Simulation summary

When the aqueous cleavage of the Ge-N bond of Ge(OH)3-NHGe(OH)3 (a cluster model of the oxidised surface of a nitride of Ge) by HF2⁻ (3 further explicit waters, etchant at 1 mol/L, associative path) is calculated with PBE0-D3(BJ)/SMD//B3LYP-D4 (remark: this method missed its lab check), the Gibbs energy barrier at 25 °C (largest rise from the reactants or any minimum reached first) is 27.4 kJ/mol and the log10 of the Eyring rate per bond in s⁻¹ (25 °C, 1 mol/L of etchant) is 8.0.

When an isolated pair of neutral Cs and Re atoms (lowest electronic state found) is calculated with scalar-relativistic r²SCAN, the energy of the next electron configuration found above the lowest (2.6 Å apart) is 0.42 eV, the energy of the next electron configuration found above the lowest (2.8 Å apart) is 0.26 eV and the energy of the next electron configuration found above the lowest (3 Å apart) is 0.19 eV.

When the aqueous cleavage of the Si-O bond of Si(OSiH3)2F-OSiH3 (a cluster model of SiO2) by H2O2 (keeping its O-O bond) (3 further explicit waters, etchant at 1 mol/L, associative path) is calculated with ωB97M-V/C-PCM//B3LYP-D4 (remark: this method missed its lab check; the change with temperature is unreliable), the log10 of the Eyring rate per bond in s⁻¹ (80 °C, 1 mol/L of etchant) is -0.9.

When the aqueous [Zr(C$_{6}$H$_{5}$O$_{7}$)(OH)(H$_{2}$O)$_{4}$] complex (square antiprismatic, singlet, ligand bound by 1 alcohol O and 2 carboxyl O, protonated at carboxyl O; ligand, in any protonation state: citrate) is calculated with ωB97M-V/SMD//B3LYP-D4 with no outer waters, the Wiberg bond order from Zr to the ligand's alcohol O is 0.69, the lowest Wiberg bond order from Zr to the ligand's carboxyl O is 0.44, the highest Wiberg bond order from Zr to the ligand's carboxyl O is 0.45, the Wiberg bond order from Zr to hydroxide is 0.79, the lowest Wiberg bond order from Zr to water is 0.28 and the highest Wiberg bond order from Zr to water is 0.33.

We ran transition-state theory on r²SCAN+rVV10 on a lone Re adatom at an A-type step edge on the Re(0001) surface (remark: this method missed its lab check on barriers) and found that its rate per path of hopping on the terrace (25 °C) is 66 s⁻¹, its rate per path of hopping on the terrace (100 °C) is 9000 s⁻¹, its rate per path of hopping on the terrace (250 °C) is 2.5e+06 s⁻¹ and its rate per path of hopping on the terrace (400 °C) is 5.6e+07 s⁻¹.

When Si(nPr)Cl3 adsorbed on β-Si3N4(0001) with 6.0 NH2 and 6.0 NH per nm² (non-dissociative adsorption, θ = 0.67 nm⁻²) is calculated with r²SCAN+rVV10 (remark: not checked against measurements), the adsorption energy (negative if bound) is -0.55 eV.

We ran HSE06 on Ni at an interstitial site in GaN (gallium mononitride) (charge +2, spin 1, about C3v symmetry, nucleus: Ni with 6 N at 2.08 to 2.33 Å and 6 Ga at 2.29 to 2.63 Å, part of the defect and with the most spin) and found that its net spin on the atom (in its Voronoi cell) is 1.524 electrons, its net s spin on the atom (in its PAW sphere) is 0.001 electrons, its net p spin on the atom (in its PAW sphere) is 0.001 electrons and its net d spin on the atom (in its PAW sphere) is 1.512 electrons.

When Al(C2H5)2Cp adsorbed on Al/Sc-terminated Al3Sc(111) is calculated with detailed balance with unit sticking on r²SCAN+rVV10//rev-vdW-DF2 (remark: the same calculation in rev-vdW-DF2 missed its lab check on binding energies), the log10 of the desorption rate constant in s⁻¹ (200 °C) is 1.7, the log10 of the desorption rate constant in s⁻¹ (300 °C) is 4.8 and the log10 of the desorption rate constant in s⁻¹ (400 °C) is 7.0.

When a Ga atom (neighbours O at 1.86, 1.87, 1.91, 1.92 and 2.10 Å; nearest metal Ga at 2.80 Å; 2.49 Å from the defect) at interstitial H (charge +1; as a hydroxyl; nearest metals Ga at 2.5 Å, In at 2.6 Å, Zn at 2.7 Å, Ga at 2.9 Å and Ga at 3.3 Å) in amorphous phase of In-Ga-Zn-O with 1:3:2 cation stoichiometry is calculated with r²SCAN ΔSCF (remark: not checked against measurements; a learned potential made the glass; without the cell's charged background, about 0.2 eV higher per unit of positive charge), the core-level Ga 2p binding-energy shift (relative to its element's mean in the defect-free film) is -0.02 eV.

When polar orthorhombic (Pca21) Hf$_{0.5}$Zr$_{0.5}$O$_{2}$ with Y on 12.5% of the cation sites and W on 6.25% of the cation sites (zero stress, one Hf$_{13}$Zr$_{13}$Y$_{4}$W$_{2}$O$_{64}$ special quasirandom structure (SQS)) is calculated with LDA (remark: not checked against measurements), the mean optical permittivity is 5.37.

When AlF$_{2}$* → AlF* + F* on Mo(111) is calculated with rev-vdW-DF2 (remark: this method missed its lab check), the activation barrier from the adsorbed reactant is 0.70 eV.

We ran RPBE//rev-vdW-DF2 on the surface reaction Me-amd(ads) + CH$_{3}$OH(ads) → HMe-amd(ads) + CH$_{3}$O(ads) on Rh(111) (HMe-amd: N,N'-dimethylacetamidine, Me-amd: N,N'-dimethylacetamidinate) (remark: not checked against measurements) and found that its reaction energy (each species adsorbed separately) is 0.40 eV.

We ran scalar-relativistic r²SCAN on an isolated pair of neutral Na and Rb atoms (lowest electronic state found, spin-unrestricted) and found that its net number of unpaired spins (1.8 Å apart) is 0.00, its net number of unpaired spins (2 Å apart) is 0.00, its net number of unpaired spins (2.2 Å apart) is 0.00, its net number of unpaired spins (2.4 Å apart) is 0.00, its net number of unpaired spins (2.6 Å apart) is 0.00 and its net number of unpaired spins (2.8 Å apart) is 0.00.

We ran ωB97M-V without VV10//ωB97X-D3(BJ) on gaseous BBr2 (name: boron dibromide) and found that its dipole moment is 0.39 D.

When the reaction IrF6* → IrF5* + F* on Ir(111) precovered with 7.8 Si per nm² (1.03 nm² cell) is calculated with harmonic transition-state theory on RPBE//rev-vdW-DF2 (remark: the surface itself rearranges; may be too fast, as any rise to the separated fragments isn't counted; further bonds break past the saddle), the log10 of the reaction probability per collision from the gas (300 °C) is 0.0.

We ran RPBE + transition-state theory with r²SCAN vibrations on cubic Al3 Li1 (space group #221) (off-stoichiometric, +0.2 at.% Al) (remark: the same calculation in r2SCAN missed its lab check on diffusion in compounds; a lower path may exist) and found that its Arrhenius activation energy at 300 °C of the net-transport (not tracer) diffusivity of Li is 1.72 eV, its log10 of the net-transport (not tracer) diffusivity of Li in cm²/s at 100 °C is -22.7, its log10 of the net-transport (not tracer) diffusivity of Li in cm²/s at 300 °C is -15.0 and its log10 of the net-transport (not tracer) diffusivity of Li in cm²/s at 400 °C is -12.8.